Formula	Symmetry	Case	Method	Remark	Result
Hf2Si2O5N2 in the amorphous state	-	reaction Si-O + HF → Si-F + H-O of one molecule with one Si-O bond, for a typical Si–O bond of 1.68 Å, with 2 O and 2 N neighbors on the attacked Si and 1 Si and 2 Hf on the leaving O, whose other bonds make angles of 92° and 127° with this bond	r2SCAN+rVV10	a learned potential made the glass; other bonds change too; the attacked bond doesn't fully break	zero-point correction to the reaction energy (from the free gas and the empty glass) 0.10 eV
aqueous cleavage of the Si-O bond of Si(OH)2-O in the ring Si(OH)2O(SiH2O)3 (a cluster model of SiO2) by acid hydrolysis with H3O⁺	-	3 additional explicit water molecules, 1 M etchant, associative mechanism	ωB97M-V/SMD//B3LYP-D4	this method missed its lab check; in ωB97M-V/SMD it lies below a neighboring minimum, so is no barrier from that side; probably too high, as the hydronium must stay beside the bond	Gibbs energy of the first transition state relative to the separated reactants (Si-O forms, 25 °C) 80.3 kJ/mol; Gibbs energy of the second transition state relative to the separated reactants (H transfer, 25 °C) 86.4 kJ/mol
gas-phase reaction Nb(NtBu)Br3 → Nb(NtBu)Br2 + Br	-	-	PBE0-D3(BJ)	not checked against measurements	bond dissociation enthalpy at 298 K 379.6 kJ/mol; reaction entropy at 298 K and 1 bar 165 J/(mol K)
isolated Rh adatom on Rh(111) with 0.25 ML of Zn substituted into the surface layer	-	-	RPBE	the same calculation in r2SCAN+rVV10 missed its lab check on metal adatoms; the added element's arrangement is assumed	adsorption energy from the free atom (negative if bound) -3.804 eV
Ir(acac)(CO)2 adsorbed on Ir(111) precovered with 7.4 Si per nm²	-	1.61 nm² cell, acac: acetylacetonate	rev-vdW-DF2	-	shortest bond from adsorbate Ir to surface Si 2.41 Å; shortest bond from adsorbate C to surface Si 1.95 Å; longest C-C bond length within the adsorbate 1.55 Å; longest Ir-O bond length within the adsorbate 2.30 Å; longest C-O bond length within the adsorbate 1.38 Å; longest Ir-C bond length within the adsorbate 1.96 Å
non-crystalline Al2O3 with 7.2 surface OH groups per square nanometer	-	reaction O-H* + SiH3Me → O-SiH2Me* + H2 (SiH3Me = methylsilane), 1.11 nm² of surface per supercell	rev-vdW-DF2//r2SCAN+rVV10	r2SCAN+rVV10 missed its lab check on barriers; a higher saddle may lie on the way; one patch of a glass that a learned potential made; other bonds change too; the slab has a lower form	transition-state energy (relative to the separated reactants) 0.34 eV
amorphous InGaZnO4 of low density (5.53 g/cm³)	-	In atom (neighbours O at 2.08, 2.09, 2.17, 2.18 and 2.23 Å; nearest metal Ga at 2.96 Å; 4.73 Å from the defect) at an O vacancy holding one H (charge 0; as H on metal; the missing O was bonded to 3 In and 1 Ga; nearest metals In at 1.9 Å, Zn at 2.1 Å, In at 2.3 Å, Ga at 3.0 Å and Ga at 3.5 Å)	LAK on r2SCAN geometries	not checked against measurements; a learned potential made the glass; the isotropic part lacks core polarization; this form is never the stable one in HSE06	isotropic ¹¹⁵In hyperfine coupling 111 MHz; principal ¹¹⁵In hyperfine value (smallest in size) 108 MHz; principal ¹¹⁵In hyperfine value (middle in size) 109 MHz; principal ¹¹⁵In hyperfine value (largest in size) 115 MHz
Al,Nb co-doped antipolar orthorhombic Pbca ZrO2 with 12.5% Al and 12.5% Nb on the cation sites	-	0 GPa, Zr24Al4Nb4O64 quasirandom supercell, single configuration	HSE06 on r2SCAN+rVV10 geometries	not checked against measurements	computed band gap (counting any defect levels) 4.37 eV
O absorbed interstitially just under the Al-terminated Al3Ta(110) surface	-	O areal density 1.4 nm⁻², energetically preferred site in the top 2.15 Å of the solid	BEEF-vdW on rescaled rev-vdW-DF2 geometries	the same calculation in rev-vdW-DF2 missed its lab check on pure metals	absorption energy (O taken from gaseous H2O minus H2, negative if exothermic) 0.61 eV; energy relative to O on the surface 2.15 eV
clean 2×1-reconstructed Si(001) surface	-	band of the antisymmetric deformation of SiH3 bonded to Si (mixed with the scissor of SiH2 bonded to C and Si; 2 modes per cell) at the reacting site after the step Si2H6(g) → Si2H5* + H* (at the two atoms of one dimer (bare Si and bare C)), computational cell 2.4 nm² in area	GGA-PBEsol	not checked against measurements; the product may have lower forms; rough, from few k-points	infrared intensity (per cell, summed over both in-plane directions) 98 km/mol
the reaction Al(CH3)2Cl2* + RuCl(CO)3* → Ru(CH3)Cl(CO)3* + Al(CH3)Cl2* on Al-terminated RuAl(100)	-	-	harmonic transition-state theory on optB88-vdW//rev-vdW-DF2	the same calculation in rev-vdW-DF2 missed its lab check on barriers	log10 of the forward rate constant in s⁻¹ (200 °C, per site at unit coverages) -5.5; log10 of the forward rate constant in s⁻¹ (300 °C, per site at unit coverages) -2.1; log10 of the forward rate constant in s⁻¹ (400 °C, per site at unit coverages) 0.3; log10 of the backward rate constant in s⁻¹ (300 °C, per site at unit coverages) 1.8
bare (111)-oriented copper surface	-	ordered monolayer of the thiol C8H18S (R-SH → RS* + ½ H2, R = octyl), 1-molecule cell, 4.55 molecules/nm²	BEEF-vdW on rev-vdW-DF2 geometries	not checked against measurements	work function of the uncoated surface 4.97 eV
cubic Y2O3	Ia-3	N_O-V_O pair, global-minimum configuration found for each charge state	DD-r2SCAN	not checked against measurements	relaxation volume (charge +1, Fermi level at the valence band top) 4.1 Å³; relaxation volume (charge +1, Fermi level at the conduction band bottom) 8.8 Å³; slope of the formation energy with tensile biaxial strain in the (001) plane (charge +1, Fermi level at the valence band top, minimum over orientations) -62 meV/%; slope of the formation energy with tensile biaxial strain in the (001) plane (charge +1, Fermi level at the valence band top, maximum over orientations) 1 meV/%; slope of the formation energy with tensile strain under uniaxial stress along [110] (charge +1, Fermi level at the valence band top, minimum over orientations) -48 meV/%; slope of the formation energy with tensile strain under uniaxial stress along [110] (charge +1, Fermi level at the valence band top, maximum over orientations) 34 meV/%
aqueous ligand exchange [Ga(H2O)6]³⁺ + C6H4O2²⁻ → [Ga(C6H4O2)(H2O)4]⁺ + 2 H2O	-	ligand, in any protonation state: catecholate	ωB97M-V/C-PCM//B3LYP-D4 with no outer waters	the same calculation in ωB97M-V/SMD missed its lab check	log10 of the binding constant at 25 °C 61.1
amorphous In-Ga-Zn oxide (In:Ga:Zn = 5:1:6)	-	Zn atom (bonded to 4 O; 2.70 Å from the defect) at interstitial H (charge +1; as a hydroxyl; nearest metals Zn at 2.5 Å, In at 2.5 Å, Ga at 2.6 Å, Zn at 2.7 Å and Zn at 3.0 Å)	LAK on r2SCAN geometries	such values missed their lab check; a learned potential made the glass; includes a lasting rearrangement of the glass	quadrupole coupling C_Q of ⁶⁷Zn 32.0 MHz
TiN(100) (clean surface)	-	reaction [C4H9S]* + W(CO)6 → [C4H9S]W(CO)5* + CO at a full inhibitor layer of butanethiol (bound by BuSH → C4H9S* + ½ H2; 5.6 per nm²), less one molecule per cell,, 1.78 nm² of surface per supercell	r2SCAN+rVV10	not checked against measurements; other bonds change too; the reference layer relaxed to a lower form	reaction energy (from the separated reactants to the adsorbed products) 1.69 eV
oxygen vacancy in TiN(001)/a-SiO2/TiN(001) stack with 1.7 extra O atoms per nm²	-	5.8 angstrom from the electrode's outer atomic plane at interface no. 1, inside non-crystalline SiO2, bonding partners 2 Si, 8.6×10¹³ per square centimetre	LAK	one site in one model	charge state at the electrode's Fermi level 0.00 e; number of Bader electrons that the electrode gains from the defect 0.01
Cl_O in the W(110)–m-HfO2(010)–W(110) capacitor stack	-	1.9 Å from the outermost electrode layer at interface 1, site with 1 Hf + 2 W nearest neighbours, areal density 9.4×10¹³ cm⁻²	GGA-PBEsol	one site in one model; includes another atom's leaving its site; only its sign was checked against measurements	shift of the electron barrier (positive if the effective work function rises) 0.04 eV
C49 HfSi2	Cmcm	averaged over orientations, single crystal with fully diffuse surfaces	r2SCAN with spin–orbit coupling + a Boltzmann size-effect model	not checked against measurements; its bulk resistivity comes from a calculation that missed its lab check	square-wire resistivity at 295 K (5 nm wide) 77.8 μΩ cm; square-wire resistivity at 295 K (10 nm wide) 50.2 μΩ cm; square-wire resistivity at 295 K (20 nm wide) 36.0 μΩ cm; square-wire resistivity at 295 K (50 nm wide) 27.6 μΩ cm
In-Ga-Zn oxide (amorphous, 1:3:2 metal atomic ratio)	-	O atom (bonded to 1 In and 2 Ga; 3.44 Å from the defect) at interstitial H (charge +1; as a hydroxyl; nearest metals Ga at 2.5 Å, Zn at 2.7 Å, In at 2.8 Å, Ga at 3.4 Å and Ga at 3.4 Å)	HSE06 on r2SCAN geometries	such values missed their lab check; a learned potential made the glass	quadrupole coupling C_Q of ¹⁷O 2.83 MHz
isolated neutral I–Lu diatomic system	-	lowest electronic state found, relative to the separated-atom limit	scalar-relativistic Hartree-Fock	not checked against measurements	interaction energy (0.9 Å apart) 459.6 eV; interaction energy (1 Å apart) 298.6 eV; interaction energy (1.1 Å apart) 199.0 eV; interaction energy (1.2 Å apart) 134.3 eV; interaction energy (1.3 Å apart) 91.80 eV; interaction energy (1.4 Å apart) 64.03 eV
H⁻ production by DEA to gas-phase C2HF with C2F as the neutral fragment	-	parent molecule: fluoroacetylene	PBE0-D3(BJ)//ωB97X-D3(BJ)	not checked against measurements	thermochemical threshold energy at 0 K 5.02 eV
InAs (F-43m) with Be on 3.7% of the In sites (6.6×10²⁰ cm⁻³)	-	periodic array of neutral dopants, at the undoped r2SCAN+rVV10 lattice, no spin-orbit coupling	HSE06 on r2SCAN geometries	not checked against measurements	dopant scattering potential for holes (rms matrix element times cell volume, between states 0.60 Å⁻¹ apart and 0.28 eV from the band edge) 5 eV Å³
SiH3I* → SiH2I* + H* on the Si-terminated NiSi2(111) surface	-	-	r2SCAN+rVV10//rev-vdW-DF2	the same calculation in rev-vdW-DF2 missed its lab check	activation barrier from the adsorbed reactant 0.53 eV; energy of the transition state relative to the gas-phase reactant 0.15 eV